Calculated properties

When Mo<sub>P</sub><sup>0</sup> (site 3 of 6) in ordered W<sub>0.25</sub>Mo<sub>0.75</sub>P<sub>1.5</sub>As<sub>0.5</sub> in Cm (36 atoms/cell) is calculated with HSE, the near-Fermi-level density of states (DOS, window half-width ≈ 0.4 eV) is 0.151 states/eV per atom.

We ran r²SCAN on Cu<sub>2</sub>NiCo(11-20) surface in P3m1 (3.7 Å thick layer) and found that its net spin moment is 0.70 μ_B/atom.

We ran r²SCAN on the (110) surface of Mg5Zn in P4/mmm (11.2 Å film) and found that its E<sub>surf</sub> is 0.81 J/m2.

We ran MS0 on the (11-20) surface of Pb2STe in R3m (10.6 Å film) and found that its E<sub>vac</sub> − E<sub>CBM</sub> is 3.35 eV.

When MgTl2MnF6 in Fm-3m is calculated with vdW-DF2, the calculated maximum gap around the Fermi energy is 2.636 eV and the calculated electronic gap between occupied and empty levels is 2.636 eV.

When V<sub>Ge</sub><sup>0</sup> (9-fold site) in Ni<sub>4</sub>TiHf<sub>2</sub>Ge<sub>4</sub> in Immm (33 atoms/cell) is calculated with r²SCAN, the near-Fermi-level density of states (DOS, window half-width ≈ 0.4 eV) is 0.411 states/eV per atom.

We ran GW (G0W0 from r2SCAN) on ordered In<sub>0.375</sub>Ga<sub>0.125</sub>Al<sub>0.5</sub>Sb<sub>0.375</sub>As<sub>0.625</sub> in Pm and found that its calculated band-gap energy is 1.06 eV.

When Si<sub>Al</sub> (12-fold site) in Al<sub>4</sub>Co in I4/mmm (1 of 36 replaced) is calculated with r2SCAN+SOC (remark: doubtful), the substitutional energy is 0.54 eV.

When Cs<sub>i</sub><sup>0</sup> in Cs<sub>3</sub>GeF<sub>7</sub> in P4/mbm (44-atom supercell, referenced to the pure elements) is calculated with r²SCAN, the defect formation energy is 2.37 eV.

When AlIn<sub>2</sub>As<sub>3</sub> in Imm2 is calculated with GGA-PBEsol, the cell volume per atom is 26.3 Å³/atom.

We ran r2SCAN+rVV10 on Al substituting for Co in MgLa2CoC in P4/mmm (1 in 6) and found that its substitutional energy is -0.20 eV.

We ran HSE on In<sub>2</sub>PdZr(110) surface in P4/mmm (6.8 Å thick layer) (remark: doubtful) and found that its near-Fermi-level density of states (DOS, window half-width ≈ 0.2 eV) is 0.548 states/eV per atom.

When MgSrCl<sub>4</sub> in Cmmm is calculated with TPSSh, the calculated band-gap energy is 5.50 eV.

We ran HSE on FeCoNi3Pt3 in C2/m and found that its cell volume per atom is 13.4 Å³/atom.

When a (110) film of CdSiSb2 (about 9 Å thick (on the ordered crystal's own axes)) is calculated with GGA-PBEsol, the E<sub>vac</sub> − E<sub>CBM</sub> is 4.44 eV.

We ran HSE on TaNaN<sub>2</sub>(110) surface in I-42d (11.3 Å thick layer) and found that its calculated E<sub>g</sub> (direct) is 2.115 eV.